[LAK on r2SCAN geometries] amorphous In-Zn oxide (In:Zn = 1:5), O atom (bonded to 1 In and 3 Zn; 3.83 Å from the defect) at an O vacancy (charge 0; the missing O was bonded to 2 In and 2 Zn; nearest metals In at 1.5 Å, Zn at 2.0 Å, In at 2.5 Å, Zn at 2.5 Å and Zn at 3.3 Å) (remark: such values missed their lab check; a learned potential made the glass; includes a lasting rearrangement of the glass): C_Q(¹⁷O) = -1.24 MHz
[r2SCAN+rVV10] β-Si3N4(0001) with 6.0 NH2 and 6.0 NH per nm², etch step (*N)2(*NH)SiF + HF(g) → (*N)2SiF2···*NH2 (HF adding across the Si-N back bond (to *NH); biaxially strained by -4%), 1.38 nm² cell (remark: this method missed its lab check on barriers; a lower path may exist): Ea (from the adsorbed state) = 1.71 eV
[PBEsol on rescaled r2SCAN geometries] an extra O atom in amorphous Ta50Si20N30, mean over cells, without zero-point energy (remark: not checked against measurements; a most stable site has a host atom moved to another place, and a lower one may have been missed; the glass itself settled at a site, which makes this unsure; a site's energy may be too low, if the glass itself settled; for H in metallic glasses such barriers are mostly above the measured ones; a learned potential made the glass): diffusion activation energy ED = 2.63 eV
[r2SCAN] GaP, (Si_Ga–Zn_Ga) defect complex, charge 0, atom: Si with 4 P at 2.26 to 2.29 Å, part of the defect: net Bader charge on Si in the ground state = 1.94 e
[r2SCAN+rVV10 + harmonic transition-state theory on rescaled r2SCAN geometries and vibrations] VSi2 (P6222), N migration by the interstitial mechanism, in the fastest direction, within the (001) plane, under 1 bar each of NH3 and H2, as if the solution stayed dilute and no compound formed (remark: not checked against measurements): log₁₀ of the permeability Φ (atoms m⁻¹ s⁻¹) at 100 °C = -18.9, log₁₀ of the permeability Φ (atoms m⁻¹ s⁻¹) at 400 °C = -0.2, log₁₀ of the permeability Φ (atoms m⁻¹ s⁻¹) at 800 °C = 8.8
[r2SCAN+rVV10 on rev-vdW-DF2 geometries] bare Ni(111), ordered monolayer of the alkyne C8H6 (R-C≡CH → RCC* + ½ H2, R = phenyl), 4.81 molecules per nm², 2 per cell (remark: not checked against measurements; uncertain by about 0.2 μB): spin moment of the ferromagnetic slab after coating minus that before = -1.2 μB per molecule
[PBEsol on HSE06 geometries] C (Fd-3m), N on C's site next to S on C's site, charge 0, spin 1/2, about Cs symmetry, nucleus: S with 3 C at 1.67 to 1.77 Å, part of the defect and with the most spin (remark: this charge is never the stable one): ³³S quadrupolar coupling constant CQ = 32.8 MHz, ∫(ρ↑ − ρ↓) dV over the atom's Voronoi cell = 0.219 electrons
[HSE06 (relaxed in HSE06)] N_O defect in a-Ga-Zn-O (Ga/Zn = 2/1), site-averaged, EF at the CBM, relative to ½N2 and ½O2 (remark: a learned potential made the glass; not checked against measurements, and a related check on crystals missed): E_form, charge state +1 = 6.10 eV, E_form, charge state 0 = 4.60 eV, E_form, charge state -1 = 3.19 eV
[r2SCAN] rutile GeO2, Hg_Ge, μ_tot(q = -1) = 1 μB, μ_tot(q = -2) = 0 μB (remark: such values missed their lab check): structural relaxation energy of the q = -1 state from the atomic positions of the q = -2 state = 0.80 eV, S (q = -1, from the q = -2 geometry) = 11, accepting-mode phonon energy ħΩ for charge state -1, along the -1/-2 configuration coordinate = 61 meV, structural relaxation energy of the q = -2 state from the atomic positions of the q = -1 state = 0.87 eV, S (q = -2, from the q = -1 geometry) = 12, accepting-mode phonon energy ħΩ for charge state -2, along the -1/-2 configuration coordinate = 61 meV
[PW6B95-D3(BJ)//ωB97X-D3(BJ)] the gas-phase oxidative addition Rh(C2H4)2(acac) + SiH2Cl2 → Rh(SiH2Cl)(C2H4)2(acac)Cl, acac: acetylacetonate (remark: the same calculation in ωB97M-V missed its lab check on transition metals' reaction enthalpies): molar reaction enthalpy ΔrH at T = 298 K = 14.2 kJ mol⁻¹
[ωB97X-D3(BJ)] transition state for the gas-phase ligand-exchange reaction Ti(CH3)Cl3 + SiH2Cl2 → TiH(CH3)Cl2 + SiHCl3, on the singlet potential energy surface: breaking Ti–Cl bond length = 2.61 Å, Mayer bond order for the Ti-Cl bond being cleaved = 0.37, breaking Si–H bond length = 2.12 Å, Mayer bond order for the Si-H bond being cleaved = 0.17, incipient Ti–H bond distance = 1.69 Å, Mayer bond order (MBO) of the Ti–H bond being formed = 0.79
[G0W0@ωB97X-D3(BJ)//ωB97X-D3(BJ)] gaseous NbCl5(NH3), name: amminepentachloroniobium (remark: not checked against measurements): ionization energy of occupied level 7, counted from the highest, degenerate levels grouped = 13.5 eV, ionization energy of occupied level 8, counted from the highest, degenerate levels grouped = 14.0 eV, ionization energy of occupied level 9, counted from the highest, degenerate levels grouped = 14.0 eV, ionization energy of occupied level 10, counted from the highest, degenerate levels grouped = 14.9 eV, ionization energy of occupied level 11, counted from the highest, degenerate levels grouped = 18.7 eV, ionization energy of occupied level 12, counted from the highest, degenerate levels grouped = 24.5 eV